Calculated properties

When the band of the O-H stretch of hydrogen-bonded OH bonded to Si (the lower in wavenumber of 2 such; one mode per cell) at the reacting site before the step Zr-O-H* + HfCl4 → Zr-O-HfCl3* + HCl (earlier: ZrCl4 binds at O-H and loses Cl as HCl, then H2O replaces the grafted group's Cl with OH, releasing HCl (three times)) on low-cristobalite SiO2(101) (single-silanol coverage: 4.9 nm⁻²) (cell area 1.6 nm²) is calculated with DFT (PBEsol) (remark: such values missed their lab check in r2SCAN+rVV10), the ν̃_harm is 3055 cm-1.